Computed values

Task: estimate the r²SCAN result for monoclinic GdNaI4 (P2/c, #13).
Answer: magnetic moment 0.0 μ_B/atom

Task: estimate the r²SCAN result for orthorhombic Pb3O4 (Pbam, #55).
Answer: magnetic moment 0.0 μ_B/atom

Task: estimate the r²SCAN+rVV10 result for HgTe (F-43m).
Answer: magnetic moment 0.0 μ_B/atom

Q: What does r²SCAN give for orthorhombic WHfN2 (Pnma, #62)?
A: The magnetic moment is 0.0 μ_B/atom.

Task: estimate the r²SCAN result for Rb16K7CrRh8Cl48 (P1) (remark: the magnetic order is undecided).
Answer: magnetic moment 0.0 μ_B/atom

Task: estimate the r²SCAN result for rhombohedral Zr4YN5 (R-3m, #166).
Answer: magnetic moment 0.0 μ_B/atom

Task: estimate the r²SCAN+rVV10 result for cubic CoTe (F-43m, #216).
Answer: magnetic moment 0.0 μ_B/atom

Q: What does r²SCAN+rVV10 give for V2Ga5 (P4/mbm)?
A: The magnetic moment is 0.0 μ_B/atom.

Q: What does r²SCAN give for orthorhombic FeSc3C4 (Immm, #71)?
A: The magnetic moment is 0.0 μ_B/atom.

Q: What does r²SCAN give for tetragonal Ni12Fe3Nb (P4/mmm, #123) (remark: the magnetic order is undecided)?
A: The magnetic moment is 0.0 μ_B/atom.

Q: What does r²SCAN give for hexagonal PtMgSm (P-62m, #189) (remark: 4f moments left out)?
A: The magnetic moment is 0.0 μ_B/atom.

Q: What does r²SCAN give for monoclinic ordered TiGe0.0625Si1.9375 (C2, #5)?
A: The magnetic moment is 0.0 μ_B/atom.

Q: What does r²SCAN give for orthorhombic AlGaO3 (Pna2_1, #33)?
A: The magnetic moment is 0.0 μ_B/atom.

Task: estimate the LDA result for tetragonal SnCdCu2Se4 (I-42m, #121).
Answer: magnetic moment 0.0 μ_B/atom

Task: estimate the r²SCAN+rVV10 result for monoclinic Bi4RbSe7 (C2/m, #12).
Answer: magnetic moment 0.0 μ_B/atom

Task: estimate the HSE06+D3 result for vacancy-ordered double perovskite N2H8TeBr6.
Answer: magnetic moment 0.0 μ_B/atom

Task: estimate the HSE06 result for monoclinic Sr2GeO4 (P2_1/c, #14).
Answer: magnetic moment 0.0 μ_B/atom

Task: estimate the r²SCAN+U result for CeMnTeO6 (P-31c).
Answer: magnetic moment 0.6 μ_B/atom

Q: What does r²SCAN give for trigonal TaHfC (P3m1, #156) (remark: the magnetic order is undecided)?
A: The magnetic moment is 0.1 μ_B/atom.

Task: estimate the r²SCAN result for triclinic Al2MgCa4Si3O14 (P1, #1).
Answer: magnetic moment 0.0 μ_B/atom

Task: estimate the r²SCAN result for monoclinic Ti3La2O9 (C2/m, #12).
Answer: magnetic moment 0.0 μ_B/atom

Task: estimate the r²SCAN+rVV10 result for trigonal Pb2Au3 (P-3m1, #164).
Answer: magnetic moment 0.0 μ_B/atom

Task: estimate the HSEsol result for Tl24Hg7CdBr40 (I-4m2).
Answer: magnetic moment 0.0 μ_B/atom

Task: estimate the r²SCAN result for RbCuTe3 (P21/c).
Answer: magnetic moment 0.0 μ_B/atom